Simulation summary

the Fr2PdBr6(111) surface [Fm-3m] (slab thickness = 18.6 Å) was studied in BEEF-vdW, where its ionization energy equals 6.3 eV.

Within LDA, the (110) surface of AgAsO3 [C2/m] (16.3 Å film) is found to have an ionization energy of 6.6 eV.

the Ba2Se3(010) surface [P-1] (slab thickness = 19.6 Å) was studied in HSE06, where its ionization energy equals 3.9 eV.

Within PBEsol, a 2D sheet of ZnPSeS2 is found to have an ionization energy of 5.8 eV.